Simulation summary

Crystal	Symmetry	Method	Density of states within about 0.2 eV of the Fermi level [states/eV per atom]
CoIn2SnBi	P3m1	DFT (PBEsol)	0.584